{"compound": "Tl3ReO5", "space_group": "R-3", "method": "r2SCAN meta-GGA", "volume per atom [Å3/atom]": 25.7}
{"compound": "CaNiO3", "space_group": "P63mc", "method": "r2SCAN meta-GGA", "volume per atom [Å3/atom]": 11.2}
{"compound": "LiFeP", "space_group": "P4/nmm", "method": "DFT (PBEsol)", "volume per atom [Å3/atom]": 12.9}
{"compound": "NaLuTaReO8", "space_group": "I-4", "method": "r2SCAN meta-GGA", "volume per atom [Å3/atom]": 12.4}
{"compound": "KCaPd2H6", "space_group": "Fm-3m", "method": "DFT (PBEsol)", "volume per atom [Å3/atom]": 10.2}
{"compound": "PdPt2B2", "space_group": "P63/mmc", "method": "r2SCAN meta-GGA", "volume per atom [Å3/atom]": 12.3}
{"compound": "Mg5Pd3Bi", "space_group": "P63/mcm", "method": "DFT (PBE)", "volume per atom [Å3/atom]": 19.4}
{"compound": "LiCaYF6", "space_group": "P-6", "method": "r2SCAN meta-GGA", "volume per atom [Å3/atom]": 11.6}